First-principles data

With PBEsol, we obtain for the (11-20) surface of Mg2PbS3 in P-3m1 (3.8 Å film) an ionization potential of 5.69 eV.
Calculations on a nanosheet of Hf₂PtSe₃Te₃ in Cm (2 layers) with LDA (remark: doubtful: the cells may differ in a second way, such as a distortion that only some of them made, so their differences needn't come from the stated change) yield an ionization potential of 5.02 eV.
Calculations on a (112̄0) slab of Cd₂RaSb₂ in P3̄m1 (12.0 Å film) with r²SCAN yield an ionization potential of 3.79 eV.
With vdW-DF-cx, we obtain for the (0001) surface of NiGeO3 in R-3 (4.5 Å film) an ionization potential of 5.22 eV.
Calculations on the (11-20) surface of Ge2HfTiO6 in R3m (5.6 Å film) with HSE06 yield an ionization potential of 6.62 eV.
With GAM, we obtain for the (100) surface of In4GaAs4Sb in Imm2 (8.6 Å film) an ionization potential of 4.58 eV.
Calculations on a (101̄1) slab of Bi₂O₆Zn in P3̄1m (9.7 Å film) with optPBE-vdW yield an ionization potential of 7.49 eV.
With r²SCAN, we obtain for the (11-20) surface of RbCaCl3 in R3c (3.8 Å film) an ionization potential of 7.04 eV.
Calculations on a nanosheet of Cl₂O₂Pb₂Zn in C2/m (1 layer) with TASK yield an ionization potential of 5.98 eV.
Calculations on the (11-20) surface of InGa2AlP4 in P3m1 (9.8 Å film) with BLYP+D3(BJ) yield an ionization potential of 5.01 eV.
With HSE06, we obtain for a (100) slab of GeSi₂Sn in Ama2 (12.1 Å film, hydrogen-capped) an ionization potential of 4.72 eV.
Calculations on a (010) slab of F₆K₃La in C2/m (6.7 Å film) with PBEsol yield an ionization potential of 7.12 eV.
Calculations on a (010) slab of Y₂Se₃ (diyttrium triselenide) in C2/c (6.0 Å film) with PBEsol yield an ionization potential of 5.16 eV.
With r²SCAN+D3(BJ), we obtain for a nanosheet of Hf₃Se₁₀Zr₂ in C2/m (1 layer) an ionization potential of 5.92 eV.
Calculations on a nanosheet of SSe₃Sn₂ with LDA yield an ionization potential of 6.23 eV.
Calculations on the (311) surface of CaF2 in Fm-3m (9.8 Å film) with LDA yield an ionization potential of 7.79 eV. In the lab, CaF2 (Fm-3m) shows an ionisation energy of 11.96 eV (printed as work function, Fermi energy plus half the gap).
Calculations on a (101) slab of B₂CoCr₂ in P4/mbm (7.8 Å film) with HISS (remark: doubtful) yield an ionization potential of 3.93 eV.
With r²SCAN, we obtain for a (101̄1) slab of hexagonal lanthanum sesquioxide in P3̄m1 (5.9 Å film) an ionization potential of 3.12 eV.
Calculations on the (001) surface of CdAs2 in P21/c (8.2 Å film) with PBEsol (remark: doubtful: the cells may differ in a second way, such as a distortion that only some of them made, so their differences needn't come from the stated change) yield an ionization potential of 4.62 eV.
Calculations on a (112̄0) slab of As₂K₂PbSn in P3m1 (10.5 Å film) with TM yield an ionization potential of 3.44 eV.
With PBEsol, we obtain for a (001) slab of low cristobalite (silicon(IV) oxide) (7.0 Å film) an ionization potential of 8.07 eV. In the lab, SiO2 (amorphous) shows an ionisation energy of 9.4 eV.
Calculations on a (100) slab of GeO₄Ti in I4̄m2 (7.4 Å film) with r²SCAN yield an ionization potential of 7.59 eV.
Calculations on a nanosheet of GaInSe₃ in Cmc2₁ (2 layers) with r²SCAN+rVV10 yield an ionization potential of 6.46 eV.
Calculations on a sheet of Sn2HfSiO6 in R3 (1 layer) with rVV10 yield an ionization potential of 5.57 eV.
Calculations on a (112̄0) slab of CoCuH₆K₂ (about 11 Å thick (on the ordered crystal's own axes), with Br for the outermost H) with HISS yield an ionization potential of 6.86 eV.
With r²SCAN, we obtain for a (100) slab of SrTe₂ in I4/mcm (13.8 Å film) an ionization potential of 4.84 eV.
Calculations on a (112̄0) slab of Br₆Hg₂KNa in R3̄ (7.1 Å film) with PBEsol yield an ionization potential of 6.67 eV.
With r²SCAN+rVV10, we obtain for a (110) slab of Lu₂O₇Zr₂ in C2/m (16.3 Å film) an ionization potential of 6.79 eV.
Calculations on a (010) slab of YS₂ (yttrium disulfide) in C2/m (8.5 Å film) with r²SCAN yield an ionization potential of 5.16 eV.
With r²SCAN+D3(BJ), we obtain for a nanosheet of BiSb₅Se₆Te₃ in Cm (2 layers) an ionization potential of 5.44 eV.
Calculations on a (100) slab of F₃InTl in I4/mmm (8.6 Å film) with LDA yield an ionization potential of 5.89 eV.
Calculations on a (010) slab of Cr₂FeSe₄ in C2/m (9.0 Å film) with HSE06 yield an ionization potential of 5.49 eV.